Computed values

When CsRbPb2STe2 (Cm) is calculated with r2SCAN, the average ε∞ is 6.098 and the n∞ (orientational average) is 2.469.

When triclinic CaGe₂O₅ is calculated with PBEsol, the average ε∞ is 3.899 and the n∞ (orientational average) is 1.975.

When magnesium beryllium mercury sulfide (MgBeHg₂S₄) (#121) is calculated with PBEsol (remark: doubtful), the average ε∞ is 7.088 and the n∞ (orientational average) is 2.662.

We ran r2SCAN on Br₄ORbV (#5) (remark: doubtful) and found that its average ε∞ is 3.939 and its n∞ (orientational average) is 1.985.

We ran r²SCAN+D3(BJ) on lithium tantalum niobium oxide (Li₂TaNbO₆) (#1) and found that its average ε∞ is 3.803 and its n∞ (orientational average) is 1.950.

We ran r²SCAN+D3(BJ) on barium tin oxide (Ba₃Sn₂O₇) (#65) (+1% biaxial strain in the (001) plane) and found that its average ε∞ is 4.070 and its n∞ (orientational average) is 2.017.

When AlGa₃Ge₂O₈ (#1) is calculated with r2SCAN, the average ε∞ is 3.419 and the n∞ (orientational average) is 1.849.

When AlBeInS₂Se₂ (#5) is calculated with PBEsol, the average ε∞ is 6.428 and the n∞ (orientational average) is 2.535.

When Sc2InAlN4 (Cmmm) is calculated with PBEsol (remark: doubtful), the average ε∞ is 10.33 and the n∞ (orientational average) is 3.215.

When magnesium zinc selenide (MgZnSe₂) (#33) is calculated with r²SCAN+D3(BJ), the average ε∞ is 5.141 and the n∞ (orientational average) is 2.267.

We ran AM05 on Cl₄Cs₂I₂Te (#139) (at 4.5 GPa) and found that its average ε∞ is 5.494 and its n∞ (orientational average) is 2.344.

When lanthanum telluride (LaTe₂) (#12) (+0.75% uniaxial strain along [100]) is calculated with PBEsol (remark: doubtful), the average ε∞ is 14.41 and the n∞ (orientational average) is 3.797.

When InGaY2N4 (R3m) (+1.2% uniaxial strain along [11-20]) is calculated with PBEsol (remark: doubtful), the average ε∞ is 7.790 and the n∞ (orientational average) is 2.791.

We ran PBEsol on tetragonal AgGaS₂ (remark: doubtful) and found that its average ε∞ is 7.591 and its n∞ (orientational average) is 2.755. As measured, it has an electronic permittivity of 5.7 (chalcopyrite) and a refractive index of 2.4 (chalcopyrite).

When Na5PS (P4/mmm) is calculated with PBEsol (remark: doubtful), the average ε∞ is 6.249 and the n∞ (orientational average) is 2.500.

When MgNbOsGa intermetallic (#216) is calculated with PBEsol (remark: doubtful), the average ε∞ is 27.95 and the n∞ (orientational average) is 5.287.

When Ba₄Ge₃HfO₁₂ (#123) is calculated with LDA, the average ε∞ is 5.040 and the n∞ (orientational average) is 2.245.

We ran PBEsol on Al₅As₄In₂P₃ (#160) (-4.5% uniaxial strain along [0001]) (remark: doubtful) and found that its average ε∞ is 9.736 and its n∞ (orientational average) is 3.120.

When Cl₄F₄KRb₃ (#38) is calculated with r2SCAN, the average ε∞ is 2.516 and the n∞ (orientational average) is 1.586.

When AuSSrTe₂Y (#63) is calculated with PBEsol (remark: doubtful), the average ε∞ is 10.54 and the n∞ (orientational average) is 3.247.

We ran r²SCAN+D4 on FrI₆InLuRb (#216) and found that its average ε∞ is 3.927, its n∞ (orientational average) is 1.982 and its birefringence (ne − no) is 0.000.

We ran r2SCAN on CdMg₄S₂Te₃ (#8) and found that its average ε∞ is 4.983 and its n∞ (orientational average) is 2.232.

We ran PBEsol on MgSSe₄TeZn₅ (#8) (remark: doubtful) and found that its average ε∞ is 6.984 and its n∞ (orientational average) is 2.643.

We ran r2SCAN on BaBrH₃Sr (#12) and found that its average ε∞ is 3.939 and its n∞ (orientational average) is 1.985.